DFT results

- amorphous SiO<sub>2</sub> (4.1 OH/nm²), etch step (*O)2Si(OH)2 + HF(g) + NH3(g) → (*O)SiF(OH)2 + *OH + NH3(g) (HF breaking the Si-O back bond, with NH3 as the proton's relay), at a site where one Si atom starts bonded to O at 1.60, O at 1.63, O at 1.64, O at 1.64 Å, 1.45 nm² cell: RPBE//r²SCAN+rVV10 (remark: not checked against measurements; one patch of a glass that a learned potential made; one site of one small amorphous model; the surface is metastable, as it has a lower form) energy change of reaction, separated reactants to products after desorption -0.18 eV, best-site net reaction energy including product desorption, relative to the separated reactants -0.79 eV, ΔE from separated reactants to adsorbed products, prior to desorption -0.50 eV
- breakdown of CHC(O)CCO already adsorbed on iridium (100) into CHC(C)O* and CO*: r²SCAN+rVV10//rev-vdW-DF2 (remark: not checked against measurements) ΔE<sub>r</sub> (each adsorbed species calculated separately) -0.94 eV